Relaxed structures from a DFT study of interstitial Co at the perfect screw dislocation in Ge (Fd-3m)

They can include metastable forms and reference structures, such as a clean host or a free molecule. Learned potentials proposed many of the starting structures, and made any amorphous part.

The defect in the dipole's cell (CoGe576, net moment 1.7 μB), relaxed in r2SCAN:
577
Lattice="21.2816 -19.7002 2.0054 20.7081 19.7002 -2.014 0 0 16.0607" pbc="T T T"
Ge 30.16 10.279 -0.966
Ge 13.866 6.902 -0.667
Ge 27.824 7.035 -0.719
Ge 13.87 9.36 -0.74
Ge 27.831 9.488 -0.74
Ge 16.19 10.196 -0.597
Ge 23.173 10.286 -0.557
Ge 16.19 12.655 -0.577
Ge 25.487 13.596 -0.601
Ge 18.553 6.132 -0.492
Ge 25.512 6.194 -0.53
Ge 20.866 6.979 -0.471
Ge 20.857 9.44 -0.526
Ge 23.168 12.749 -0.52
Ge 18.503 13.502 -0.495
Ge 18.481 15.962 -0.374
Ge 18.586 3.674 -0.34
Ge 20.786 16.82 -0.339
Ge 32.294 3.837 -0.212
Ge 20.724 19.276 -0.092
Ge 14.191 -0.476 0.047
Ge 16.45 0.376 -0.033
Ge 40.816 0.394 -0.038
Ge 5.841 0.478 0.073
Ge 36.095 3.611 0.2
Ge 30.119 0.551 0.335
Ge 25.761 -3.663 0.41
Ge 14.116 -2.939 0.376
Ge 5.719 2.926 0.359
Ge 28.08 -2.817 0.552
Ge 8.051 3.676 0.618
Ge 11.835 -3.873 0.672
Ge 8.047 6.154 0.723
Ge 11.823 -6.292 0.761
Ge 30.462 -6.968 0.855
Ge 31.284 7.149 1.044
Ge 10.36 9.424 0.997
Ge 31.311 9.566 1.043
Ge 9.463 -6.965 1.099
Ge 10.361 6.956 1.082
Ge 32.774 -6.161 1.197
Ge 33.988 2.402 1.206
Ge 12.696 10.199 1.218
Ge 32.773 -3.68 1.275
Ge 28.96 6.311 1.302
Ge 26.671 10.301 1.314
Ge 7.067 -2.766 1.436
Ge 12.756 2.798 1.398
Ge 28.788 3.888 1.449
Ge 15.051 6.103 1.389
Ge 17.365 9.391 1.426
Ge 24.347 9.473 1.437
Ge 26.672 12.769 1.358
Ge 15.011 13.494 1.405
Ge 35.11 -2.943 1.487
Ge 15.073 3.641 1.548
Ge 22.037 6.165 1.548
Ge 17.372 6.932 1.488
Ge 24.349 7.012 1.485
Ge 19.68 10.238 1.478
Ge 19.673 12.698 1.508
Ge 21.985 13.544 1.508
Ge 4.753 -3.635 1.553
Ge 21.958 16.003 1.638
Ge 10.759 -0.565 1.672
Ge 34.96 -0.488 1.703
Ge 19.759 2.852 1.704
Ge 26.574 2.919 1.67
Ge 22.062 3.703 1.693
Ge 37.282 0.374 1.908
Ge 26.634 0.451 1.935
Ge 17.544 -0.455 2.037
Ge 24.379 -0.405 2.006
Ge 2.296 0.439 1.963
Ge 12.975 0.37 1.963
Ge 19.846 0.397 1.986
Ge 6.981 -0.333 2.102
Ge 20.061 -16.848 2.238
Ge 37.237 2.84 2.227
Ge 22.359 -15.988 2.271
Ge 22.239 -3.704 2.305
Ge 17.599 -2.913 2.28
Ge 24.544 -2.851 2.35
Ge 22.323 -13.528 2.424
Ge 19.956 -7.005 2.441
Ge 22.27 -6.162 2.449
Ge 15.29 -3.753 2.385
Ge 4.55 3.744 2.372
Ge 17.652 -12.777 2.474
Ge 24.636 -12.684 2.501
Ge 17.648 -10.312 2.533
Ge 24.635 -10.223 2.539
Ge 19.964 -9.466 2.483
Ge 15.303 -6.209 2.53
Ge 15.335 -13.626 2.576
Ge 26.959 -6.919 2.614
Ge 10.626 -2.888 2.618
Ge 26.952 -9.378 2.678
Ge 29.312 -3.646 2.681
Ge 32.269 3.907 2.652
Ge 12.973 -9.481 2.761
Ge 12.988 -7.033 2.757
Ge 29.295 -6.12 2.802
Ge 9.209 3.012 2.751
Ge 9.109 0.604 3.038
Ge 30.093 0.636 2.973
Ge 32.472 6.307 2.974
Ge 30.143 10.341 3.107
Ge 33.979 -7.046 3.203
Ge 8.296 -6.116 3.184
Ge 11.551 6.116 3.16
Ge 8.314 -3.644 3.285
Ge 31.625 -2.874 3.313
Ge 30.058 3.054 3.332
Ge 11.558 3.645 3.308
Ge 13.865 9.398 3.278
Ge 27.823 9.514 3.321
Ge 13.873 6.932 3.353
Ge 27.814 7.056 3.357
Ge 16.192 10.209 3.408
Ge 16.184 12.668 3.419
Ge 25.484 13.583 3.404
Ge 36.274 -3.741 3.513
Ge 18.548 6.121 3.521
Ge 25.502 6.211 3.505
Ge 20.861 6.97 3.543
Ge 20.855 9.431 3.486
Ge 23.171 10.277 3.457
Ge 23.167 12.738 3.491
Ge 18.498 13.514 3.514
Ge 38.586 -2.907 3.642
Ge 3.552 -2.836 3.618
Ge 16.265 2.815 3.616
Ge 18.476 15.977 3.632
Ge 23.192 2.891 3.748
Ge 18.577 3.661 3.674
Ge 25.472 3.752 3.672
Ge 20.783 16.824 3.673
Ge 33.954 0.412 3.849
Ge 38.531 -0.444 3.863
Ge 27.97 -0.33 3.891
Ge 40.836 0.401 3.944
Ge 20.707 19.28 3.941
Ge 3.389 -0.391 3.96
Ge 21.007 -0.426 4.027
Ge 16.313 0.368 3.991
Ge 23.288 0.434 4.004
Ge 5.645 0.463 4.05
Ge 13.993 -0.489 4.099
Ge 23.53 -16.807 4.254
Ge 18.856 -16.034 4.266
Ge 18.767 -3.733 4.305
Ge 21.072 -2.882 4.282
Ge 31.766 -0.554 4.278
Ge 36.008 3.642 4.314
Ge 21.149 -12.723 4.443
Ge 18.791 -6.192 4.442
Ge 25.75 -3.639 4.422
Ge 14.115 -2.937 4.392
Ge 5.725 2.926 4.371
Ge 18.835 -13.574 4.454
Ge 25.81 -13.5 4.511
Ge 21.142 -10.261 4.492
Ge 23.461 -9.418 4.532
Ge 16.477 -7.028 4.524
Ge 23.456 -6.954 4.482
Ge 28.066 -2.772 4.537
Ge 33.626 2.87 4.452
Ge 14.145 -12.777 4.649
Ge 16.477 -9.488 4.556
Ge 25.776 -6.108 4.577
Ge 28.13 -12.682 4.686
Ge 14.159 -10.323 4.709
Ge 28.131 -10.225 4.701
Ge 11.78 -3.678 4.651
Ge 8 3.864 4.67
Ge 11.778 -6.155 4.768
Ge 8.003 6.283 4.753
Ge 30.469 -6.979 4.876
Ge 30.46 -9.441 4.953
Ge 31.316 7.052 5.042
Ge 10.365 9.431 5.012
Ge 10.357 6.97 5.089
Ge 31.331 9.496 5.051
Ge 9.45 -6.911 5.159
Ge 32.823 -6.284 5.197
Ge 32.831 -3.86 5.258
Ge 29.012 6.188 5.314
Ge 12.694 10.212 5.26
Ge 26.645 10.334 5.344
Ge 7.079 -2.811 5.421
Ge 12.768 2.759 5.446
Ge 15.05 6.088 5.402
Ge 17.367 9.387 5.431
Ge 26.65 12.788 5.389
Ge 15.02 13.481 5.413
Ge 35.105 -2.901 5.516
Ge 28.979 3.708 5.459
Ge 17.372 6.926 5.501
Ge 24.336 7.019 5.514
Ge 24.335 9.479 5.462
Ge 19.683 10.237 5.488
Ge 19.677 12.7 5.513
Ge 21.993 13.547 5.518
Ge 4.761 -3.657 5.555
Ge 15.084 3.62 5.568
Ge 22.026 6.171 5.57
Ge 21.97 16.009 5.645
Ge 9.079 0.553 5.678
Ge 19.74 2.853 5.729
Ge 26.668 2.929 5.67
Ge 22.036 3.711 5.728
Ge 35.171 -0.416 5.801
Ge 37.446 0.381 5.934
Ge 26.829 0.476 5.922
Ge 17.539 -0.46 6.005
Ge 6.863 -0.383 5.965
Ge 24.513 -0.389 6.018
Ge 2.298 0.436 6.025
Ge 19.822 0.397 5.978
Ge 12.857 0.326 6.129
Ge 20.04 -16.844 6.239
Ge 22.349 -15.996 6.278
Ge 22.251 -3.69 6.324
Ge 17.589 -2.914 6.288
Ge 37.238 2.826 6.261
Ge 22.328 -13.535 6.436
Ge 15.284 -3.76 6.406
Ge 24.563 -2.838 6.376
Ge 4.553 3.742 6.376
Ge 17.648 -12.762 6.487
Ge 24.642 -12.691 6.515
Ge 17.647 -10.299 6.547
Ge 19.966 -9.458 6.5
Ge 19.962 -6.996 6.46
Ge 15.302 -6.218 6.538
Ge 22.278 -6.151 6.467
Ge 15.326 -13.602 6.602
Ge 24.634 -10.232 6.553
Ge 26.954 -6.948 6.622
Ge 9.208 2.877 6.616
Ge 12.973 -9.486 6.746
Ge 26.959 -9.415 6.686
Ge 12.978 -7.027 6.722
Ge 29.276 -3.655 6.666
Ge 32.494 3.662 6.719
Ge 29.277 -6.128 6.81
Ge 10.628 -3.016 6.786
Ge 31.734 -0.598 6.92
Ge 32.512 6.129 6.93
Ge 10.727 -0.606 7.063
Ge 30.159 10.287 7.112
Ge 8.268 -6.096 7.233
Ge 31.631 -3.013 7.19
Ge 11.529 6.109 7.167
Ge 33.978 -7.031 7.266
Ge 8.272 -3.633 7.35
Ge 11.515 3.636 7.29
Ge 27.824 7.047 7.322
Ge 13.871 9.36 7.285
Ge 27.827 9.498 7.304
Ge 30.199 2.914 7.446
Ge 13.866 6.902 7.36
Ge 16.192 10.191 7.415
Ge 16.196 12.647 7.422
Ge 25.482 13.6 7.439
Ge 36.289 -3.761 7.506
Ge 18.552 6.133 7.541
Ge 25.515 6.201 7.511
Ge 20.854 9.442 7.507
Ge 23.169 10.289 7.481
Ge 23.164 12.752 7.514
Ge 18.506 13.5 7.525
Ge 3.574 -2.839 7.622
Ge 16.279 2.823 7.648
Ge 20.864 6.981 7.567
Ge 18.489 15.96 7.64
Ge 38.593 -2.914 7.662
Ge 23.222 2.892 7.748
Ge 18.582 3.675 7.703
Ge 25.524 3.742 7.676
Ge 20.793 16.818 7.681
Ge 33.877 0.341 7.796
Ge 38.55 -0.459 7.927
Ge 20.742 19.275 7.922
Ge 3.533 -0.39 7.979
Ge 20.986 -0.424 8.019
Ge 27.866 -0.379 8.046
Ge 16.451 0.376 8.001
Ge 23.287 0.432 7.975
Ge 40.83 0.4 7.978
Ge 14.193 -0.475 8.081
Ge 5.849 0.473 8.099
Ge 23.532 -16.805 8.265
Ge 18.85 -16.024 8.273
Ge 18.76 -3.729 8.317
Ge 21.066 -2.88 8.294
Ge 30.083 0.568 8.319
Ge 25.759 -3.661 8.44
Ge 14.117 -2.939 8.409
Ge 5.726 2.922 8.382
Ge 36.073 3.611 8.365
Ge 18.836 -13.566 8.462
Ge 25.812 -13.5 8.534
Ge 21.151 -12.723 8.451
Ge 21.143 -10.263 8.504
Ge 23.46 -9.421 8.545
Ge 16.467 -7.033 8.542
Ge 23.455 -6.96 8.497
Ge 18.782 -6.19 8.458
Ge 16.471 -9.494 8.575
Ge 25.775 -6.124 8.589
Ge 28.078 -2.814 8.581
Ge 33.751 2.759 8.564
Ge 8.055 3.673 8.644
Ge 14.139 -12.778 8.663
Ge 14.143 -10.309 8.726
Ge 28.127 -10.21 8.746
Ge 11.836 -3.872 8.708
Ge 28.124 -12.663 8.752
Ge 11.824 -6.291 8.798
Ge 8.047 6.152 8.752
Ge 30.464 -6.972 8.885
Ge 30.463 -9.438 8.969
Ge 31.36 6.959 9.027
Ge 10.359 9.418 9.027
Ge 31.359 9.426 9.05
Ge 10.36 6.952 9.111
Ge 9.465 -6.958 9.162
Ge 32.781 -6.175 9.227
Ge 12.695 10.189 9.248
Ge 32.787 -3.699 9.314
Ge 28.997 6.282 9.311
Ge 12.75 2.798 9.43
Ge 29.013 3.862 9.42
Ge 15.047 6.105 9.42
Ge 26.671 10.299 9.357
Ge 26.669 12.768 9.397
Ge 15.03 13.435 9.417
Ge 35.136 -2.984 9.523
Ge 7.065 -2.766 9.479
Ge 17.367 6.937 9.517
Ge 24.356 7.013 9.526
Ge 17.36 9.396 9.451
Ge 24.346 9.475 9.475
Ge 19.674 10.242 9.508
Ge 19.667 12.701 9.537
Ge 21.979 13.548 9.539
Ge 4.75 -3.632 9.589
Ge 15.065 3.643 9.58
Ge 22.041 6.167 9.585
Ge 10.756 -0.565 9.707
Ge 19.765 2.854 9.747
Ge 26.728 2.923 9.672
Ge 22.072 3.705 9.742
Ge 21.952 16.006 9.669
Ge 35.04 -0.552 9.77
Ge 37.341 0.355 9.935
Ge 24.391 -0.397 10.04
Ge 2.309 0.439 9.984
Ge 12.973 0.37 9.995
Ge 19.847 0.398 10.023
Ge 26.652 0.455 9.971
Ge 17.545 -0.456 10.071
Ge 6.978 -0.333 10.138
Ge 20.063 -16.841 10.232
Ge 22.362 -15.984 10.28
Ge 22.244 -3.7 10.335
Ge 17.598 -2.915 10.313
Ge 37.34 2.811 10.268
Ge 15.289 -3.759 10.418
Ge 24.55 -2.846 10.381
Ge 4.555 3.744 10.391
Ge 22.322 -13.526 10.451
Ge 17.653 -12.774 10.503
Ge 24.635 -12.684 10.529
Ge 19.965 -9.466 10.514
Ge 19.957 -7.004 10.471
Ge 22.272 -6.159 10.479
Ge 15.333 -13.62 10.607
Ge 17.647 -10.311 10.564
Ge 24.635 -10.224 10.568
Ge 26.959 -6.922 10.643
Ge 15.301 -6.218 10.563
Ge 26.951 -9.38 10.707
Ge 29.32 -3.654 10.707
Ge 10.624 -2.888 10.653
Ge 12.985 -9.503 10.792
Ge 12.988 -7.051 10.789
Ge 29.296 -6.127 10.83
Ge 9.203 3.011 10.782
Ge 32.629 3.576 10.812
Ge 32.565 6.059 10.947
Ge 30.123 0.592 10.961
Ge 9.105 0.604 11.073
Ge 30.184 10.246 11.119
Ge 33.982 -7.06 11.236
Ge 8.296 -6.12 11.235
Ge 11.547 6.115 11.191
Ge 8.313 -3.645 11.331
Ge 31.637 -2.896 11.34
Ge 30.252 2.993 11.33
Ge 11.552 3.644 11.34
Ge 13.862 9.395 11.312
Ge 27.843 9.481 11.344
Ge 13.87 6.93 11.385
Ge 27.851 7.019 11.379
Ge 16.191 10.2 11.443
Ge 25.478 13.585 11.436
Ge 36.319 -3.825 11.517
Ge 25.53 6.197 11.531
Ge 20.849 9.435 11.517
Ge 23.165 10.28 11.489
Ge 16.187 12.655 11.458
Ge 23.16 12.742 11.524
Ge 16.258 2.814 11.646
Ge 18.542 6.127 11.552
Ge 20.857 6.974 11.573
Ge 18.497 13.508 11.55
Ge 38.608 -2.932 11.666
Ge 3.546 -2.832 11.65
Ge 18.568 3.666 11.704
Ge 25.573 3.737 11.682
Ge 18.477 15.969 11.673
Ge 20.781 16.823 11.709
Ge 23.258 2.891 11.77
Ge 38.582 -0.473 11.886
Ge 27.998 -0.343 11.916
Ge 34.067 0.281 11.867
Ge 3.384 -0.388 11.993
Ge 16.309 0.367 12.021
Ge 23.303 0.434 12.039
Ge 40.873 0.391 11.964
Ge 20.705 19.277 11.983
Ge 13.99 -0.493 12.13
Ge 21.017 -0.424 12.06
Ge 5.64 0.467 12.083
Ge 23.539 -16.806 12.265
Ge 18.919 -16.034 12.277
Ge 18.769 -3.735 12.336
Ge 21.076 -2.881 12.313
Ge 31.815 -0.575 12.264
Ge 36.146 3.588 12.306
Ge 14.112 -2.943 12.422
Ge 5.716 2.928 12.402
Ge 18.835 -13.575 12.485
Ge 25.81 -13.501 12.538
Ge 21.149 -12.723 12.473
Ge 21.143 -10.262 12.523
Ge 23.458 -6.955 12.511
Ge 18.791 -6.196 12.474
Ge 25.756 -3.642 12.45
Ge 16.479 -9.5 12.592
Ge 23.462 -9.418 12.562
Ge 16.477 -7.037 12.556
Ge 25.778 -6.11 12.606
Ge 28.075 -2.783 12.564
Ge 33.921 2.616 12.628
Ge 14.169 -12.804 12.682
Ge 28.129 -12.685 12.715
Ge 14.165 -10.346 12.745
Ge 28.129 -10.229 12.73
Ge 11.778 -3.69 12.681
Ge 7.993 3.863 12.702
Ge 11.78 -6.17 12.796
Ge 8 6.282 12.784
Ge 30.465 -6.99 12.906
Ge 30.456 -9.449 12.983
Ge 10.362 9.428 13.045
Ge 31.377 6.881 13.06
Ge 10.354 6.968 13.121
Ge 31.369 9.374 13.066
Ge 9.468 -6.977 13.178
Ge 32.818 -6.304 13.23
Ge 32.833 -3.887 13.291
Ge 29.039 6.146 13.348
Ge 12.691 10.208 13.296
Ge 15.047 6.089 13.433
Ge 26.653 10.32 13.36
Ge 26.654 12.777 13.408
Ge 35.159 -3.069 13.521
Ge 7.071 -2.802 13.452
Ge 12.762 2.759 13.477
Ge 29.115 3.672 13.484
Ge 17.367 6.931 13.535
Ge 24.344 7.012 13.531
Ge 17.362 9.393 13.472
Ge 24.339 9.473 13.483
Ge 19.679 10.238 13.522
Ge 15.023 13.45 13.465
Ge 4.754 -3.654 13.588
Ge 15.077 3.62 13.598
Ge 22.03 6.169 13.591
Ge 19.673 12.7 13.551
Ge 21.988 13.55 13.553
Ge 35.287 -0.656 13.741
Ge 9.074 0.555 13.713
Ge 19.747 2.853 13.744
Ge 26.763 2.913 13.699
Ge 22.049 3.709 13.731
Ge 21.963 16.011 13.682
Ge 37.486 0.332 13.941
Ge 17.538 -0.462 14.032
Ge 6.856 -0.376 14
Ge 24.534 -0.39 14.05
Ge 19.821 0.396 14.005
Ge 26.864 0.461 13.957
Ge 2.294 0.437 14.062
Ge 12.854 0.325 14.157
Ge 37.368 2.793 14.247
Ge 20.094 -16.853 14.252
Ge 22.384 -15.995 14.298
Ge 17.588 -2.918 14.317
Ge 15.282 -3.767 14.435
Ge 22.256 -3.691 14.354
Ge 24.571 -2.84 14.406
Ge 4.548 3.744 14.413
Ge 22.332 -13.535 14.465
Ge 17.644 -12.778 14.529
Ge 24.644 -12.69 14.545
Ge 19.966 -9.462 14.533
Ge 19.963 -7 14.491
Ge 22.279 -6.153 14.497
Ge 15.33 -13.648 14.641
Ge 17.648 -10.312 14.584
Ge 24.636 -10.231 14.583
Ge 15.299 -6.227 14.568
Ge 9.203 2.879 14.65
Ge 26.96 -9.414 14.716
Ge 26.956 -6.949 14.652
Ge 29.283 -3.655 14.694
Ge 12.977 -9.506 14.773
Ge 12.975 -7.043 14.751
Ge 29.277 -6.127 14.839
Ge 10.626 -3.018 14.811
Ge 31.772 -0.576 14.903
Co 34.123 2.673 15.009
Ge 10.725 -0.609 15.091
Ge 32.482 6.195 15.139
Ge 8.271 -6.11 15.234
Ge 31.632 -2.988 15.206
Ge 11.528 6.109 15.199
Ge 33.974 -7.037 15.304
Ge 11.512 3.636 15.322
Ge 8.272 -3.643 15.363
Ge 36.295 -3.804 15.568
Ge 33.992 0.311 15.563
Ge 38.588 -2.924 15.705
Ge 3.567 -2.836 15.656
Ge 16.281 2.822 15.671
Ge 30.051 2.926 15.669
Ge 25.515 3.733 15.666
Ge 23.213 2.886 15.752
Ge 38.534 -0.468 15.976
Ge 3.525 -0.388 16.018
Ge 20.985 -0.427 16.044
Ge 23.287 0.428 15.997
Ge 27.893 -0.381 16.092
Ge 23.527 -16.805 16.306
Ge 18.939 -16.039 16.298
Ge 18.759 -3.731 16.346
Ge 21.066 -2.883 16.322
Ge 18.845 -13.58 16.497
Ge 21.155 -12.725 16.483
Ge 21.147 -10.265 16.536
Ge 23.456 -6.961 16.528
Ge 18.781 -6.193 16.487
Ge 25.811 -13.499 16.565
Ge 16.468 -9.499 16.609
Ge 23.462 -9.421 16.575
Ge 16.466 -7.037 16.572
Ge 25.776 -6.125 16.619
Ge 14.125 -12.788 16.714
Ge 28.123 -12.662 16.783
Ge 14.139 -10.315 16.759
Ge 28.127 -10.209 16.777
Ge 30.462 -9.435 17
